First-principles data

* amorphous W71Mg29: DFT-r2SCAN (remark: a learned potential made the glass; the alloy has partly unmixed; some cells are partly ordered) resistivity ρ at 300 K (Kubo-Greenwood) 167 micro-ohm cm
* a-ZrPdN (atomic ratio Zr:Pd:N = 58:8:34): DFT-r2SCAN (remark: a learned potential made the glass; some cells are partly ordered) resistivity ρ at 300 K (Kubo-Greenwood) 271 micro-ohm cm
* amorphous Nb30Cu20Ni20Ti15Zr15: DFT-r2SCAN (remark: a learned potential made the glass) resistivity ρ at 300 K (Kubo-Greenwood) 152 micro-ohm cm
* WY metallic glass (atomic ratio W:Y = 53:47): DFT-r2SCAN (remark: a learned potential made the glass; the alloy has partly unmixed) resistivity ρ at 300 K (Kubo-Greenwood) 199 micro-ohm cm
* amorphous Ni66Si27P7: DFT-r2SCAN (remark: a learned potential made the glass; some cells are partly ordered) resistivity ρ at 300 K (Kubo-Greenwood) 158 micro-ohm cm
* CuYTi metallic glass (atomic ratio Cu:Y:Ti = 64:23:13): DFT-r2SCAN (remark: a learned potential made the glass) resistivity ρ at 300 K (Kubo-Greenwood) 161 micro-ohm cm
* Ta$_{4}$Ni metallic glass: DFT-r2SCAN (remark: a learned potential made the glass; some cells are partly ordered) resistivity ρ at 300 K (Kubo-Greenwood) 152 micro-ohm cm
* amorphous W60Zr24B16: DFT-r2SCAN (remark: a learned potential made the glass) resistivity ρ at 300 K (Kubo-Greenwood) 166 micro-ohm cm
* TiMoWSi metallic glass (atomic ratio Ti:Mo:W:Si = 58:24:6:12): DFT-r2SCAN (remark: a learned potential made the glass) resistivity ρ at 300 K (Kubo-Greenwood) 167 micro-ohm cm
* WAl metallic glass (atomic ratio W:Al = 71:29): DFT-r2SCAN (remark: a learned potential made the glass; some cells are partly ordered) resistivity ρ at 300 K (Kubo-Greenwood) 176 micro-ohm cm
* a-Ta$_{3}$SiN: DFT-r2SCAN (remark: a learned potential made the glass; some cells are partly ordered) resistivity ρ at 300 K (Kubo-Greenwood) 223 micro-ohm cm
* TiNi metallic glass (atomic ratio Ti:Ni = 54:46): DFT-r2SCAN (remark: a learned potential made the glass; some cells are partly ordered) resistivity ρ at 300 K (Kubo-Greenwood) 209 micro-ohm cm
* amorphous Ti60Zr40: DFT-r2SCAN (remark: a learned potential made the glass; some cells are partly ordered) resistivity ρ at 300 K (Kubo-Greenwood) 167 micro-ohm cm
* amorphous Ni52Hf35Al13: DFT-r2SCAN (remark: a learned potential made the glass; some cells are partly ordered) resistivity ρ at 300 K (Kubo-Greenwood) 171 micro-ohm cm
* MoNbNi metallic glass (atomic ratio Mo:Nb:Ni = 50:32:18): DFT-r2SCAN (remark: a learned potential made the glass; some cells are partly ordered) resistivity ρ at 300 K (Kubo-Greenwood) 112 micro-ohm cm
* non-crystalline B$_{32}$Ti$_{30}$Ta$_{23}$W$_{15}$: DFT-r2SCAN (remark: a learned potential made the glass) resistivity ρ at 300 K (Kubo-Greenwood) 195 micro-ohm cm
* a-NiAlBN (atomic ratio Ni:Al:B:N = 55:14:11:20): DFT-r2SCAN (remark: a learned potential made the glass) resistivity ρ at 300 K (Kubo-Greenwood) 226 micro-ohm cm
* Ti$_{3}$Al metallic glass: DFT-r2SCAN (remark: a learned potential made the glass; some cells are partly ordered) resistivity ρ at 300 K (Kubo-Greenwood) 209 micro-ohm cm
* NiMoB metallic glass (atomic ratio Ni:Mo:B = 50:17:33): DFT-r2SCAN (remark: a learned potential made the glass) resistivity ρ at 300 K (Kubo-Greenwood) 161 micro-ohm cm
* IrTiZr metallic glass (atomic ratio Ir:Ti:Zr = 39:33:28): DFT-r2SCAN (remark: a learned potential made the glass) resistivity ρ at 300 K (Kubo-Greenwood) 192 micro-ohm cm
* amorphous Zr53Cu20Ni16Ta11: DFT-r2SCAN (remark: a learned potential made the glass) resistivity ρ at 300 K (Kubo-Greenwood) 158 micro-ohm cm
* MoCu metallic glass (atomic ratio Mo:Cu = 77:23): DFT-r2SCAN (remark: a learned potential made the glass; some cells are partly ordered) resistivity ρ at 300 K (Kubo-Greenwood) 117 micro-ohm cm
* ZrNiMo metallic glass (atomic ratio Zr:Ni:Mo = 72:22:6): DFT-r2SCAN (remark: a learned potential made the glass) resistivity ρ at 300 K (Kubo-Greenwood) 153 micro-ohm cm
* ZrYCuTi metallic glass (atomic ratio Zr:Y:Cu:Ti = 29:27:22:22): DFT-r2SCAN (remark: a learned potential made the glass) resistivity ρ at 300 K (Kubo-Greenwood) 203 micro-ohm cm
* Ta$_{4}$P metallic glass: DFT-r2SCAN (remark: a learned potential made the glass) resistivity ρ at 300 K (Kubo-Greenwood) 191 micro-ohm cm
* NiZrSi metallic glass (atomic ratio Ni:Zr:Si = 58:35:7): DFT-r2SCAN (remark: a learned potential made the glass) resistivity ρ at 300 K (Kubo-Greenwood) 175 micro-ohm cm
* TaNiTi metallic glass (atomic ratio Ta:Ni:Ti = 71:18:11): DFT-r2SCAN (remark: a learned potential made the glass) resistivity ρ at 300 K (Kubo-Greenwood) 152 micro-ohm cm
* WMo metallic glass (atomic ratio W:Mo = 63:37): DFT-r2SCAN (remark: a learned potential made the glass; some cells are partly ordered) resistivity ρ at 300 K (Kubo-Greenwood) 124 micro-ohm cm